When TiPt3 in Pmmn is calculated with MACE-MPA-0 (machine-learned potential), the formation energy is -0.82 eV/atom.

We ran PBEsol+SOC on WCo2 in Fd-3m and found that its net magnetic moment is 0.28 μB/atom.

We ran EV93 on Mo₃Nb₃W in Fmm2, No. 42 (under uniaxial strain of -2.25% in the [010] direction) and found that its density of states within about 0.2 eV of the Fermi level is 0.607 states/eV per atom.

When B₄Fe₄PdPt in P4/m, No. 83 (antiferromagnetic order between adjacent (001) planes) is calculated with HSE06, the density of states within about 0.4 eV of the Fermi level is 0.338 states/eV per atom and the largest spin moment on one atom is 3.015 μB.

We ran MACE-MPA-0+D3(BJ) (machine-learned potential) on GeBiTe3 in R-3 (remark: without LO-TO splitting) and found that its highest zone-center phonon frequency is 269 cm-1.

We ran LC-ωPBE on sulphur in C2/c, No. 15 (at 3 GPa) and found that its theoretical smallest direct gap is 7.694 eV.

We ran r2SCAN+D3(BJ) on C₄H₈N₂O₂Se in P1̄, No. 2 ((010)-plane biaxial strain: -1%) (remark: doubtful: the cell may not be fully relaxed) and found that its hole mass (harmonic mean over directions) is 3.426 m_e.

We ran r2SCAN+D3(BJ) on C8H10N2O6 in P1 (-1.2% uniaxial strain along [100]) and found that its theoretical smallest direct gap is 3.231 eV.